C18H12IN3O3 in P-1 was studied in rVV10, where its ΔH_f equals -0.15 eV/atom. AlFe₃Ti₂ in P4/mmm was studied in OFR2 (remark: doubtful: it includes the strain energy of another functional's geometry), where its ΔH_f equals -0.40 eV/atom. In the lab, FeB (Pnma) shows a formation enthalpy of -71.2 kJ/mol (orthorhombic). beta-iron monoboride was studied in rev-vdW-DF2 (remark: doubtful: it includes the strain energy of another functional's geometry), where its ΔH_f equals -0.40 eV/atom. ordered Au₂Se₀.₅S₀.₅ in R3̄m was studied in r2SCAN (remark: doubtful: it relaxed to a cell whose proportions differ from the given one's by over 8%), where its ΔH_f equals 0.23 eV/atom. Within PBEsol, Pd₆SbTl in P4/mmm is found to have a ΔH_f of -0.35 eV/atom. Within mBEEF, C12H8N2O4 in P-1 (remark: doubtful: it includes the strain energy of another functional's geometry) is found to have a ΔH_f of -0.37 eV/atom. CrPSe₃ in C2/m was studied in LDA (remark: doubtful: it includes the strain energy of another functional's geometry), where its ΔH_f equals -0.18 eV/atom. CaO₄Ru in I4₁/a was studied in r2SCAN (remark: not the ground state), where its ΔH_f equals -1.83 eV/atom. MnAuLi in I4mm was studied in LDA (remark: doubtful: it includes the strain energy of another functional's geometry), where its ΔH_f equals 0.07 eV/atom. Within r2SCAN, Ba₂HgIrN in P4/mmm is found to have a ΔH_f of -0.66 eV/atom. Within r2SCAN, HfMn₃Ta₂ in I4/mmm (I4/mmm ordered phase, 56% dissimilar pairs) (remark: doubtful: it includes the strain energy of another functional's geometry) is found to have a ΔH_f of -0.08 eV/atom. Within r2SCAN, C₁₆H₂₄Cl₄CuN₂ in C2 (remark: doubtful: it includes the strain energy of another functional's geometry) is found to have a ΔH_f of -0.27 eV/atom. Within r2SCAN, FeNi₃PdPt₃ in P4mm is found to have a ΔH_f of -0.13 eV/atom. CaMgPd₂Si₂ in P3̄m1 was studied in HSE06 (remark: doubtful: it includes the strain energy of another functional's geometry), where its ΔH_f equals -0.73 eV/atom. CsLi₂Na₂Rb₃Te₄ in Fmm2 was studied in PET-OMat-S (machine-learned potential), where its ΔH_f equals -1.03 eV/atom. Al3GaN3P in Cm was studied in PET-MAD-S 1.6 (machine-learned potential), where its ΔH_f equals -0.98 eV/atom. HfNbS₄ in P2/m was studied in MS-B86bl (remark: doubtful: it includes the strain energy of another functional's geometry), where its ΔH_f equals -1.17 eV/atom. Ag₂AsBiSe₄ in Imma was studied in SevenNet-l3i5 (machine-learned potential), where its ΔH_f equals -0.16 eV/atom. Within PBEsol, IrNbTa in Fmmm is found to have a ΔH_f of -0.38 eV/atom. Within rVV10, Ag₂Al₇Ca₂La in R3̄m (remark: doubtful: it includes the strain energy of another functional's geometry) is found to have a ΔH_f of -0.36 eV/atom. Within optB86b-vdW, Ir₅Sn₂ in P4/mmm is found to have a ΔH_f of 0.21 eV/atom. Within r²SCAN-L, PtPd2Al in Fmmm (remark: doubtful: it includes the strain energy of another functional's geometry) is found to have a ΔH_f of -0.63 eV/atom. Ba₃Cu₂Mg₂Sb₄ in P3̄m1 was studied in SCAN (remark: doubtful: it includes the strain energy of another functional's geometry), where its ΔH_f equals -0.82 eV/atom. CaCu₂Se₃SiTe in Ama2 was studied in rMS-RPBEl (remark: doubtful: it includes the strain energy of another functional's geometry), where its ΔH_f equals -0.54 eV/atom. AgAl₄NiPt₂ in Pmmm was studied in r2SCAN, where its ΔH_f equals -0.66 eV/atom. Within r2SCAN, ScNbO₄ (scandium niobate) in P4̄m2 is found to have a ΔH_f of -3.27 eV/atom. Zr2Ti2IrCu in P4/mmm was studied in PBEsol, where its ΔH_f equals -0.39 eV/atom. AuAgCu2In in R3m was studied in WC (remark: doubtful: it includes the strain energy of another functional's geometry), where its ΔH_f equals 0.12 eV/atom. Ga₄PS₄Sb₃ in Cm was studied in PBEsol, where its ΔH_f equals -0.35 eV/atom. Within r2SCAN, Nb₂O₉Pb₄ in P6₃/m is found to have a ΔH_f of -2.05 eV/atom. KFe2S2 in I4/mmm was studied in LDA (remark: doubtful: it includes the strain energy of another functional's geometry), where its ΔH_f equals -0.89 eV/atom. Within r²SCAN-L, Ge13C3 in R3m (remark: doubtful: it includes the strain energy of another functional's geometry) is found to have a ΔH_f of 0.43 eV/atom.